First-principles data

According to r²SCAN, GaAsTe₂ (space group R-3m) has a formation energy of -0.03 eV atom⁻¹.